First-principles data

Boltzmann equation in r2SCAN predicts that CuPt-ordered InGaP2 [R3m] has a share of the lattice thermal conductivity that is tunnelling between modes at 300 K by the Boltzmann equation in r2SCAN of 0.19 %, a ratio of the best direction's lattice thermal conductivity to the worst's at 300 K by the Boltzmann equation in r2SCAN of 1.08, a lattice thermal conductivity in its worst direction at 300 K by the Boltzmann equation in r2SCAN of 42.45 W/(m K), a mean width of the phonons, as a share of their frequency, at 300 K by the Boltzmann equation in r2SCAN of 0.49 % and a mean lattice thermal conductivity in r2SCAN at 300 K of 44.6 W/(m K).